crystal	space group	system	functional	remark	result
gas-phase C6H6⁺ formation via e⁻ + W(C6H6)2 → W(C6H6) + C6H6⁺ + 2e⁻	-	-	PBE0-D3(BJ)//ωB97X-D3(BJ)	not checked against measurements; a ground state's spin is unsure	thermochemical onset at 0 K 13.14 eV
clean W(110)	-	C atom (bonded to 3 H and C) of intact adsorbed EtSH, θ = 0.88 nm⁻²	r2SCAN ΔSCF on r2SCAN+rVV10 geometries	its lab check passed, but had no case like this; at best metastable, as a reacted form is lower; a charge-transfer final state, so the main line may lie higher	C 1s core-level binding energy (CLBE, Fermi-level reference, aligned to one measured peak) 285.31 eV
bare Si(100) in the p(2×2) buckled-dimer reconstruction	-	C atom (in C2H6N; bonded to 3 H and N; one of 2 alike) of reacted Ta(NMe2)5 (split into C6H18N3Ta (on Si) and 2 × C2H6N (on Si)), θ = 0.85 nm⁻²	r2SCAN ΔSCF on r2SCAN+rVV10 geometries	not checked against measurements; other products may be lower	core-level C 1s binding-energy shift (relative to C bonded to 3 H and N in gaseous Ta(NMe2)5) -0.49 eV; initial-state part of the C 1s shift (relative to C bonded to 3 H and N in gaseous Ta(NMe2)5) 1.14 eV; final-state (screening) part of the C 1s shift (relative to C bonded to 3 H and N in gaseous Ta(NMe2)5) -1.63 eV
the reaction CCHCHCCCHO* + O* → CCHCHCCCO* + OH* on Rh(211)	-	-	rev-vdW-DF2	not checked against measurements	energy of reaction with all species adsorbed separately -0.07 eV
NH2/NH-terminated amorphous Si3N4 (4.3 NH2/nm², 4.3 NH/nm²)	-	reaction N-H* + Hf(NMe2)4 → N-Hf(NMe2)3* + HNMe2 (Hf(NMe2)4 = tetrakis(dimethylamido)hafnium) at a full inhibitor layer of HCOOH (bound by HCOOH + NH2* → CHO2* + NH3; 4.3 per nm²), less one molecule per cell,, 1.16 nm² supercell, gas pressure 10 Pa	transition-state theory on ωB97M-V//r2SCAN+rVV10	not checked against measurements; an unconfirmed saddle; its edge-sharing tetrahedra may be unusually reactive; one patch of a glass that a learned potential made; other bonds change too; the separated products may be too high; the slab has a lower form; with estimated vibrations	log10(net TOF / s⁻¹) at 150 °C, without competing reactions 0.4; log10(net TOF / s⁻¹) at 250 °C, without competing reactions -0.8; log10(net TOF / s⁻¹) at 350 °C, without competing reactions -1.6
gaseous InMe2(OSiH3)⁺	-	doublet, cation of: dimethyl(siloxo)indium	ωB97X-D3(BJ)	-	charge on the In atom from Hirshfeld population analysis (HPA) 0.89 e; least positive Hirshfeld charge on one methyl ligand 0.06 e; most positive Hirshfeld ligand charge q(CH3) 0.24 e; Hirshfeld charge on the siloxo ligand -0.19 e; spin population (Hirshfeld) of the indium atom 0.12; lowest methyl ligand spin population (Hirshfeld) 0.09
F atom loss from gas-phase SiF3(OCH2CF3)⁻ to give SiF2(OCH2CF3)⁻	-	-	ωB97M-V//ωB97X-D3(BJ)	not checked against measurements; the ion is at best metastable	0 K dissociation energy 4.10 eV
amorphous SiO2 surface bearing 4.1 OH per square nanometre	-	etch step (*O)3Si(OH) + HF(g) → (*O)2SiF(OH) + *OH (HF breaking the Si-O back bond), 1.45 nm² cell, Si site starting with 1.60, 1.63, 1.64 and 1.64 Å bonds to O	transition-state theory on HSE06-D3(BJ)//r2SCAN+rVV10	r2SCAN+rVV10 missed its lab check on barriers; a higher saddle may lie on the way; one patch of a glass that a learned potential made; one site of one small amorphous model; the surface is metastable, as it has a lower form	log10 of the pseudo-first-order rate constant in s⁻¹ per free site, from the gas at 1 Torr and 25 °C -11.5; log10 of the pseudo-first-order rate constant in s⁻¹ per free site, from the gas at 1 Torr and 250 °C -5.6; log10 of the pseudo-first-order rate constant in s⁻¹ per free site, from the gas at 1 Torr and 600 °C -2.4; common logarithm of the elementary-step rate constant in s⁻¹ at 25 °C, referenced to the adsorbed state -10.2; common logarithm of the elementary-step rate constant in s⁻¹ at 250 °C, referenced to the adsorbed state -0.6; common logarithm of the elementary-step rate constant in s⁻¹ at 600 °C, referenced to the adsorbed state 4.6
gas-phase silylation Rh(acac)(cod) + SiH4 → Rh(SiH3)(cod) + Hacac	-	Hacac: acetylacetone (enol), acac: acetylacetonate, cod: 1,5-cyclooctadiene	PW6B95-D3(BJ)//ωB97X-D3(BJ)	not checked against measurements	enthalpy of the singlet transition state for step 1 of 2 relative to the separated reactants at 298 K 30.4 kJ mol⁻¹
amorphous phase of In-Ga-Zn-O with 1:1:4 cation stoichiometry	-	O atom (neighbours Ga at 1.91 Å (which has 4 O), Zn at 1.93 Å (4 O), Zn at 1.95 Å (4 O), Zn at 2.00 Å (3 O)), no defects, quench #1, broadening = 1 eV, energy calibrated to expt. ZnO peak	LAK with a full core hole on r2SCAN geometries	such values missed their lab check; a learned potential made the glass	oxygen K-edge XAS onset (0.25 Mb cross-section threshold) 532.83 eV; O K-edge absorption centroid position in the 528–548 eV window 538.76 eV; O K-edge XANES peak energy (peak 1 of 4) 534.9 eV; O K-edge XAS peak position (peak 2 of 4) 537.1 eV; position of the 3rd of 4 oxygen K-edge X-ray absorption peaks 538.6 eV; photon energy of the 4th of 4 absorption maxima at the oxygen K edge 545.2 eV
H-terminated Si0.5Ge0.5(100)-(2×1) (one H per dimer atom)	-	reaction Si2H6 → SiH2(SiH3)* + H* (opening one of the surface's Si-Ge bonds), 1.22 nm² surface unit cell	optB88-vdW//r2SCAN+rVV10	r2SCAN+rVV10 missed its lab check on barriers; one random arrangement of the alloy	activation barrier relative to the adsorbed state 1.88 eV; transition-state level, with the zero of energy at the separated reactants 1.42 eV
Me-amd* + NH3* → HMe-amd* + NH2* on the Ni(111) surface	-	HMe-amd: N,N'-dimethylacetamidine, Me-amd: N,N'-dimethylacetamidinate	optB88-vdW//rev-vdW-DF2	not checked against measurements	energy of reaction with all species adsorbed separately 0.36 eV
amorphous phase of In-Ga-Zn-O with 4:2:3 cation stoichiometry	-	Zn atom (bonded to 4 O at 1.87 to 2.05 Å), defect-free, melt-quenched sample 2	r2SCAN with semicore states	such values missed their lab check; a learned potential made the glass	zinc-67 quadrupolar coupling C_Q 22.5 MHz
ZnF on the (111) surface of iridium	-	-	r2SCAN+rVV10//rev-vdW-DF2	the same calculation in rev-vdW-DF2 missed its lab check	E_f [reference phases: Zn(s), HF(g), H2(g)] -1.21 eV
low-density amorphous InGaZnO4 (5.24 g/cm³)	-	Zn atom (bonded to 4 O; 3.00 Å from the defect) at an O vacancy holding two H (charge +2; as one H on metal and a hydroxyl; the missing O was bonded to 2 In and 2 Zn; nearest metals Zn at 1.9 Å, Zn at 2.0 Å, In at 2.3 Å, In at 2.7 Å and Ga at 3.5 Å)	LAK on r2SCAN geometries	such values missed their lab check; a learned potential made the glass	zinc-67 quadrupolar coupling C_Q 33.7 MHz
rutile TiO2	P42/mnm	F on O's site, charge 0, spin 1/2, about Cs symmetry, nucleus: Ti with 6 O at 1.88 to 2.01 Å, 2.84 Å from the atom with the most spin	HSE06 hybrid DFT	not checked against measurements	⁴⁷Ti QCC 21.6 MHz; EFG asymmetry (V_xx − V_yy)/V_zz 0.15
substitutional Mo on the Pd site in amorphous Pd80Si20	-	arithmetic mean over sites	RPBE on r2SCAN geometries	not checked against measurements; a learned potential made the glass	energy of substitution with Mo and Pd chemical potentials taken from the bulk elements 1.30 eV
ruthenium (10-11) surface with adsorbed C2H5	-	0.93 nm² surface supercell	rev-vdW-DF2	-	E_form per adsorbate (mean, 7.6 nm⁻², reference states CH4(g), H2(g)) 1.08 eV; E_form per adsorbate (mean, 8.6 nm⁻², reference states CH4(g), H2(g)) 1.32 eV; E_form per adsorbate (mean, 9.7 nm⁻², reference states CH4(g), H2(g)) 1.57 eV
gas-phase fragmentation [CH2Br2]⁺ (rearranged structure) → [CHBr2]⁺ + H	-	-	ωB97M-V//ωB97X-D3(BJ)	not checked against measurements	0 K dissociation energy 2.11 eV
Hg3Tl	Pm-3m	r2SCAN structure	r2SCAN meta-GGA	-	specific Sharvin conductance, (001) plane 0.519 ×10¹⁵ S/m²; specific Sharvin conductance, (110) plane 0.523 ×10¹⁵ S/m²; specific Sharvin conductance, (111) plane 0.532 ×10¹⁵ S/m²
gaseous Co(CO)2(NO)(N2)	-	name: dicarbonyl(dinitrogen)(nitrosyl)cobalt	ωB97M-V//ωB97X-D3(BJ)	spin-contaminated	ionisation energy (vertical) 7.85 eV
Si/Ti-terminated Ti5Si3(0001) with one Ti atom 0.2 Å below the surface replaced by P	-	relaxed P position: off-site	rev-vdW-DF2	this method missed its lab check on pure metals	substitutional incorporation energy (P source: gaseous PH3 minus 3/2 H2, Ti sink: crystalline Ti) -0.69 eV; energy change on moving the impurity to this site from an equivalent site 5.1 Å below the surface -1.48 eV
NH2⁻ formation via Sc atom loss upon electron attachment to gas-phase Sc(NH2)	-	-	B2GP-PLYP-D3(BJ)//ωB97X-D3(BJ)	not checked against measurements; spin-contaminated	thermochemical onset at 0 K 2.92 eV
clean p(2×2)-reconstructed Ge(100) surface with asymmetric (buckled) dimers after uptake of 0.8 O atoms/nm²	-	reaction H2O(g) → O(surface) + H2(g), surface unit cell of 1.28 nm²	HSE06//r2SCAN+rVV10	r2SCAN+rVV10 missed its lab check on metals; a rebuilt layer, which a real surface needn't reach	mean ΔE_rxn from zero up to this coverage 0.35 eV